Computed values

Compound  Space group  Method  Elastic constant C44 [GPa]  ν_H  Polycrystalline longitudinal sound velocity [km s⁻¹]  v_t (polycrystal) [km s⁻¹]  Debye characteristic temperature from elastic data [K]
KNa3Pt2H4  P-4m2  PET-OMAD-S (machine-learned potential)  4.49  0.326  2.563  1.302  164.5